Relaxed structures from a DFT study of Si in place of Hf at the 180° domain wall on (010) in polar orthorhombic (Pca21) Hf0.5Zr0.5O2

They can include metastable forms and reference structures, such as a clean host or a free molecule. Learned potentials proposed many of the starting structures, and made any amorphous part.

The defect with the wall at one place (Hf27O112SiZr28), relaxed in r2SCAN+rVV10:
168
Lattice="5.0325 5.3034 0 -5.0325 5.3034 0 0.0008 0.0001 35.5588" pbc="T T T"
O -1.199 1.397 0.213
O -3.731 6.584 0.216
O 1.301 6.584 0.216
O -1.2 6.7 0.213
Hf 0.083 2.843 1.167
Zr -2.435 5.136 1.172
Zr 2.597 5.137 1.172
Hf 0.083 8.146 1.167
O -3.088 3.321 2.134
O 1.945 3.321 2.134
O -0.562 4.606 2.163
O -0.562 9.909 2.163
O -0.548 1.954 2.893
O -3.076 5.975 2.919
O 1.956 5.975 2.918
O -0.548 7.257 2.893
Hf 0.114 0.182 3.885
Hf 0.114 5.485 3.885
Zr -2.402 7.794 3.879
Zr 2.631 7.795 3.879
O -1.138 3.886 4.874
O -3.669 4.086 4.874
O 1.364 4.085 4.873
O -1.137 9.189 4.875
O -1.138 1.231 5.258
O -1.138 6.536 5.258
O -3.669 6.739 5.26
O 1.363 6.74 5.258
Hf 0.11 2.828 6.248
Hf 0.111 8.133 6.248
Zr -2.405 5.146 6.255
Zr 2.628 5.146 6.254
O -3.11 3.342 7.241
O 1.923 3.341 7.242
O -0.581 4.582 7.266
O -0.585 9.883 7.272
O -0.575 1.931 7.944
O -0.579 7.234 7.945
O -3.1 5.991 7.974
O 1.926 5.994 7.967
Hf 0.121 0.171 8.965
Hf 0.119 5.481 8.958
Zr -2.393 7.802 8.956
Zr 2.639 7.8 8.955
O -1.131 3.877 9.966
O -3.664 4.098 9.973
O 1.376 4.104 9.963
O -1.126 9.167 9.98
O -1.131 1.209 10.323
O 1.376 1.451 10.331
O -1.124 6.523 10.339
O 1.371 6.758 10.321
Hf 0.125 2.829 11.334
Zr -2.393 5.148 11.339
Zr 2.622 5.151 11.34
Hf 0.113 8.108 11.346
O -3.153 3.382 12.355
O 1.897 3.366 12.37
O -0.614 4.571 12.375
O -0.647 9.837 12.403
O -0.585 1.921 12.973
O -3.101 6.04 13.038
O 1.866 6.03 12.997
O -0.592 7.244 13.059
Hf -4.847 5.44 13.984
Zr 2.641 7.777 14.028
Hf 0.14 5.442 14.06
Zr -2.366 7.821 14.078
O -1.135 3.806 15.108
O -3.656 4.13 15.086
O 1.41 4.153 15.109
O 3.854 6.336 15.179
O -1.138 9.033 15.316
O 1.371 1.471 15.446
O -1.147 6.379 15.407
O 1.37 6.795 15.4
Hf 0.119 2.812 16.421
Zr -2.489 5.137 16.492
Hf 0.08 7.95 16.544
Zr 2.745 5.234 16.55
O -1.135 1.693 17.537
O 1.712 8.72 17.507
O 1.698 3.431 17.586
O -0.879 4.354 17.627
O -0.706 9.709 17.853
O 1.522 6.101 17.973
O -1.008 6.983 17.995
O -3.657 6.016 18.201
Si -4.87 5.203 19.038
Zr 2.685 7.701 18.978
Hf 0.035 5.35 19.12
Zr -2.53 7.738 19.207
O 4.06 6.067 19.948
O -3.952 4.225 20.069
O -1.25 3.631 20.243
O 1.297 4.152 20.206
O -1.358 8.812 20.439
O -1.102 6.312 20.495
O 1.509 6.781 20.491
O 1.428 1.526 20.733
Zr -2.51 5.142 21.54
Zr 2.744 5.127 21.485
Hf 0.131 8.019 21.538
Hf 0.175 2.913 21.623
O -3.143 3.367 22.485
O -0.532 9.895 22.522
O 1.885 3.461 22.624
O -0.649 4.604 22.572
O -0.676 1.871 23.133
O 1.875 6.023 23.214
O -3.119 6.002 23.306
O -0.623 7.246 23.251
Hf 0.071 0.173 24.246
Hf 0.071 5.484 24.242
Zr 2.562 7.777 24.214
Zr -2.446 7.793 24.277
O 1.289 3.94 25.238
O -1.21 4.034 25.209
O 3.824 4.049 25.215
O 1.287 9.234 25.197
O -1.184 1.29 25.597
O 1.311 1.401 25.645
O -1.175 6.578 25.647
O 1.323 6.703 25.625
Hf 0.03 2.846 26.597
Zr -2.473 5.131 26.592
Zr 2.555 5.145 26.597
Hf 0.043 8.145 26.596
O -1.827 3.321 27.561
O -4.347 4.608 27.584
O 0.686 4.609 27.598
O -1.819 8.626 27.558
O 0.671 1.958 28.327
O -1.833 5.974 28.345
O 3.211 5.981 28.338
O 0.678 7.258 28.32
Hf 0.021 0.185 29.311
Hf 0.015 5.488 29.314
Zr -2.5 7.795 29.302
Zr 2.535 7.794 29.311
O 1.271 3.894 30.296
O -1.232 4.079 30.292
O 3.801 4.081 30.289
O 1.27 9.198 30.292
O -1.231 1.426 30.691
O -3.762 6.545 30.691
O 1.271 6.547 30.689
O -1.232 6.733 30.691
Hf 0.02 2.835 31.67
Zr -2.497 5.143 31.677
Zr 2.536 5.141 31.676
Hf 0.019 8.14 31.67
O -1.827 3.322 32.635
O -1.827 8.627 32.635
O -4.355 4.608 32.66
O 0.677 4.607 32.66
O 0.69 1.957 33.396
O -1.817 5.972 33.424
O 3.215 5.971 33.424
O 0.69 7.26 33.395
Hf 0.048 0.192 34.389
Hf 0.048 5.495 34.389
Zr -2.467 7.788 34.384
Zr 2.566 7.788 34.383
O -1.171 3.932 35.339
O -3.702 4.049 35.343
O 1.33 4.049 35.343
O -1.171 9.235 35.34
